r2SCAN with half a core hole gives a hydroxyl's O at interstitial H (charge +1) in amorphous gallium-zinc oxide (1:5 Ga:Zn) (remark: such values missed their lab check; a learned potential made the glass; some sites include a lasting rearrangement of the glass) an O K-edge XAS center-of-mass shift vs. the same atom with no defect (avg. of 28 sites) of 1.31 eV, a lowest value over 28 sites of the oxygen K-edge X-ray absorption centroid shift, referenced to the same atom without the defect of 0.97 eV, an O K-edge absorption centroid shift relative to the same atom without the defect, maximum over 28 sites of 1.87 eV, a standard deviation (1σ) of the O K-edge absorption centroid shift over 28 sites of 0.21 eV, an O K-edge absorption centroid shift relative to the same atom without the defect, averaged over the 5 sites coordinated by 1 Ga and 2 Zn of 1.28 eV and a ΔE_centroid(O K-edge), defect minus pristine at the same atom, mean of 19 sites bonded to 3 Zn of 1.29 eV.
r2SCAN with a full core hole gives the O atom (of those within 4 Å) whose 1s level changes most at an O vacancy (charge +2) in amorphous InGaZnO4 (cooled at 270 K/ps) (remark: such values missed their lab check; a learned potential made the glass; some sites aren't minima in HSE06; some sites include a lasting rearrangement of the glass) an O K-edge XAS center-of-mass shift vs. the same atom with no defect (avg. of 34 sites) of -0.01 eV, a lowest value over 34 sites of the oxygen K-edge X-ray absorption centroid shift, referenced to the same atom without the defect of -0.90 eV, an O K-edge absorption centroid shift relative to the same atom without the defect, maximum over 34 sites of 0.60 eV, a standard deviation (1σ) of the O K-edge absorption centroid shift over 34 sites of 0.32 eV, an O K-edge absorption centroid shift relative to the same atom without the defect, averaged over the 4 sites coordinated by 2 In and 1 Ga of -0.08 eV and an O K-edge absorption centroid shift relative to the same atom without the defect, averaged over the 3 sites coordinated by 2 In and 2 Zn of 0.09 eV.